Calculated properties

Within DFT (PBE), the (10-10) surface of WMoC2 in P-3m1 (7.6 Å film) is found to have a N(E) within ~0.2 eV of E_F of 0.381 states/eV per atom. The (110) surface of GaP (7.7 Å thin film) was studied in DFT (PBEsol), where its average nearest-neighbor distance equals 2.330 Å, its slab thickness d between the centres of the outermost atoms equals 6.212 Å and its minimum distance between any two atoms equals 2.317 Å. Within DFT-LDA, the (0001) surface of rhombohedral Sb (11.1 Å thin film) is found to have a vacuum work function of 4.64 eV. When Sb (rhombohedral, R-3m) is measured, the work function is 4.55 eV. Within r2SCAN meta-GGA, the (111) surface of vacancy-ordered double perovskite SnRb₂Cl₆ in Fm3̄m, cubic (11.7 Å thin film) is found to have an E_vac − E_VBM of 7.23 eV. Within DFT-LDA, a nanosheet of Sn₂S₃Se in P2₁/m, monoclinic (thickness of 2 layers) is found to have an E_vac − E_CBM of 5.51 eV. Within DFT (PBEsol), the (110) surface of Hf₆C₅ in C2/m, monoclinic (9.3 Å thin film) is found to have an average nearest-neighbor distance of 2.169 Å, a slab thickness d between the centres of the outermost atoms of 8.280 Å and a minimum distance between any two atoms of 2.090 Å. Within DFT (PBEsol), Ti4Co4Sb3As in P-43m is found to have a modulus of rigidity (Hill average) of 85.12 GPa, a Young's modulus (Voigt–Reuss–Hill average) of 217.2 GPa, a largest normal-mode wavenumber at the simulation cell's Brillouin-zone center of 300.4 cm⁻¹, a ΔE_mix vs. F4̄3m TiCoSb and F4̄3m TiCoAs of 23.06 meV/atom, a Poisson's ratio (Voigt–Reuss–Hill average) of 0.276 and a longitudinal sound speed in the polycrystalline material of 6.027 km s⁻¹. The (010) surface of Li5AlO4 in Pmmn (9.6 Å film) was studied in r2SCAN meta-GGA, where its E_vac − E_CBM equals 1.36 eV.